Calculated properties

r2SCAN meta-GGA predicts that ZrNb2Mn (space group P4/mmm) (uniaxial strain ∥ [110]: +3%) has a ⟨ε_⊥⟩ of -1.326 %.

r2SCAN meta-GGA gives alpha-MoB (uniaxial strain ∥ [001]: +3%) a ⟨ε_⊥⟩ of -0.701 %.

r2SCAN meta-GGA predicts that tetragonal Mo5Si3 (space group I4/mcm) (+0.75% uniaxial strain along [110]) has a ⟨ε_⊥⟩ of -0.201 %.

r2SCAN meta-GGA gives TiPt8 (space group I4/mmm) (uniaxial strain ∥ [001]: -1%) a ⟨ε_⊥⟩ of 0.411 %.

HSE06 hybrid DFT gives Mg4ZnS5 (space group R3m) (uniaxial strain ∥ [11-20]: +0.75%) a ⟨ε_⊥⟩ of -0.248 %.

r2SCAN meta-GGA gives Hf2Zr2N3 (space group R3m) (uniaxial strain ∥ [0001]: +0.8%) a ⟨ε_⊥⟩ of -0.196 %.

r2SCAN+D3(BJ) gives Ti2Se3Te (space group P-6m2) (uniaxial strain ∥ [0001]: +2.4%) a ⟨ε_⊥⟩ of -0.253 %.

HSE06 hybrid DFT predicts that Nb2Co2SiGe (space group P-4m2) (uniaxial strain ∥ [001]: -2.4%) has a ⟨ε_⊥⟩ of 0.648 %.

r2SCAN+D3(BJ) gives V5S4Se6 (space group P3m1) (uniaxial strain ∥ [1-100]: -2.4%) a ⟨ε_⊥⟩ of 0.543 %.

r2SCAN meta-GGA predicts that Ti6MoFe (space group I4/mmm) (uniaxial strain ∥ [001]: +0.75%) has a ⟨ε_⊥⟩ of -0.195 %.

r2SCAN meta-GGA predicts that Ru5Pt4 (space group I4/mmm) (uniaxial strain ∥ [110]: +3%) has a ⟨ε_⊥⟩ of -0.824 %.

HSE06 hybrid DFT predicts that NaLaZr2O6 (space group R3) (uniaxial strain ∥ [1-100]: -1.5%) has a ⟨ε_⊥⟩ of 0.486 %.

GGA-PBEsol predicts that Mn3P (space group I-4) (-1.6% uniaxial strain along [001]) has a ⟨ε_⊥⟩ of 0.479 %.

r2SCAN meta-GGA predicts that RuRh (space group P-3m1) (uniaxial strain ∥ [11-20]: +2%) has a ⟨ε_⊥⟩ of -0.510 %.

HSE06 hybrid DFT predicts that MgPbSnTe3 (space group P3m1) (uniaxial strain ∥ [0001]: -1.5%) has a ⟨ε_⊥⟩ of 0.496 %.

HSE06 hybrid DFT predicts that Ga5Al2Sb7 (space group I-4m2) (uniaxial strain ∥ [001]: +1.2%) has a ⟨ε_⊥⟩ of -0.361 %.

r2SCAN+D3(BJ) predicts that Ta2Mo2S7Te (space group P3m1) (uniaxial strain ∥ [1-100]: -0.5%) has a ⟨ε_⊥⟩ of 0.099 %.

r2SCAN meta-GGA gives CsPtF6 (space group R-3m) (uniaxial strain ∥ [1-100]: -1%) a ⟨ε_⊥⟩ of 0.276 %.

HSE06+D3 predicts that 4H-SnS2 (uniaxial strain ∥ [11-20]: -2%) has a ⟨ε_⊥⟩ of 0.496 %.

r2SCAN meta-GGA gives Ni3In4Sn (space group P4mm) (uniaxial strain ∥ [110]: +2.25%) a ⟨ε_⊥⟩ of -0.813 %.

HSE06 hybrid DFT gives La2STeH2 (space group P-3m1) (uniaxial strain ∥ [1-100]: +2%) a ⟨ε_⊥⟩ of -0.441 %.

HSE06 hybrid DFT gives wurtzite BeO (uniaxial strain ∥ [1-100]: -1.2%) a ⟨ε_⊥⟩ of 0.236 %.

r2SCAN meta-GGA predicts that HfNiAl (space group P-62m) (uniaxial strain ∥ [1-100]: -1.2%) has a ⟨ε_⊥⟩ of 0.505 %.

r2SCAN meta-GGA predicts that LuScCu2O2Se2 (space group P4mm) (-3% uniaxial strain along [110]) has a ⟨ε_⊥⟩ of 0.948 %.

r2SCAN meta-GGA predicts that SnSi8C (space group R3m) (-2.4% uniaxial strain along [11-20]) has a ⟨ε_⊥⟩ of 0.581 %.

GGA-PBEsol predicts that CoPt2Ni5 (space group I4/mmm) (uniaxial strain ∥ [001]: +0.75%) has a ⟨ε_⊥⟩ of -0.276 %.

GGA-PBEsol predicts that Cs3Cl2Br (space group P-6m2) (+1.6% uniaxial strain along [0001]) has a ⟨ε_⊥⟩ of -0.537 %.

r2SCAN meta-GGA predicts that Cs2FeBrF6 (space group I4/mmm) (uniaxial strain ∥ [110]: -2.4%) has a ⟨ε_⊥⟩ of 0.404 %.

GGA-PBEsol gives AlGaN2 (space group P3m1) (-1.2% uniaxial strain along [0001]) a ⟨ε_⊥⟩ of 0.247 %.

r2SCAN meta-GGA gives Cr8Ir (space group I4/mmm) (uniaxial strain ∥ [001]: +3%) a ⟨ε_⊥⟩ of -0.758 %.

HSE06 hybrid DFT predicts that In2TiF6 (space group P-3m1) (uniaxial strain ∥ [1-100]: +0.8%) has a ⟨ε_⊥⟩ of -0.321 %.

GGA-PBEsol predicts that D019 MoCo3 (space group P63/mmc) (-3% uniaxial strain along [1-100]) has a ⟨ε_⊥⟩ of 0.855 %.